Calculated properties

Formula; Theory; Remark; Computed E_g (without band tails) [eV]
melt-quenched amorphous Ga–Ge–As–S (7 at.% Ga, 9 at.% Ge, 22 at.% As and 62 at.% S); r²SCAN+D3; a learned potential made the glass; 2.10